Relaxed structures from a DFT study of the aqueous cleavage of the Si-H bond of Si(SiH3)3-H (a cluster model of silicon) by F⁻; no further explicit waters

They can include metastable forms and fragments. Learned potentials proposed many of the starting structures.

The reactants' complex (1 F, 10 H and 4 Si atoms, charge -1, singlet), relaxed in B3LYP-D4 in a continuum of water:
15
pbc="F F F"
Si 1.92 1.111 -0.153
Si 0.285 -0.418 0.494
Si -1.546 0.644 1.464
Si -0.353 -1.784 -1.283
H 0.9 -1.313 1.547
F -0.716 1.031 -1.193
H 3.214 0.91 0.574
H 2.248 0.999 -1.6
H 1.514 2.515 0.127
H -1.754 0.242 2.893
H -2.818 0.316 0.767
H -1.389 2.123 1.483
H -0.034 -3.227 -1.044
H -1.819 -1.73 -1.531
H 0.347 -1.42 -2.545

The products' complex (1 F, 10 H and 4 Si atoms, charge -1, singlet), relaxed in B3LYP-D4 in a continuum of water:
15
pbc="F F F"
Si 1.836 -0.973 0.649
Si -0.362 -0.362 0.048
Si -1.416 0.728 1.846
Si -0.465 0.988 -1.885
H 1.097 -2.16 -2.648
F -1.227 -1.743 -0.235
H 2.83 -0.46 -0.327
H 2.157 -0.398 1.985
H 1.943 -2.452 0.742
H -0.654 1.976 2.122
H -2.821 1.088 1.519
H -1.411 -0.115 3.072
H 0.882 1.205 -2.468
H -1.353 0.359 -2.895
H -1.036 2.317 -1.525

An intermediate (1 F, 10 H and 4 Si atoms, charge -1, singlet), relaxed in B3LYP-D4 in a continuum of water:
15
pbc="F F F"
Si 2.015 -0.597 0.548
Si 0.178 -0.441 -0.895
Si -1.885 -1.089 0.002
Si -0.237 1.865 0.056
H 0.27 0.255 -2.217
F 0.494 -2.008 -1.712
H 1.544 -0.474 1.959
H 2.98 0.521 0.331
H 2.816 -1.857 0.477
H -3.003 -0.295 -0.589
H -2.269 -2.525 -0.159
H -1.9 -0.807 1.467
H 0.832 2.848 -0.347
H -0.343 2.083 1.543
H -1.491 2.521 -0.463
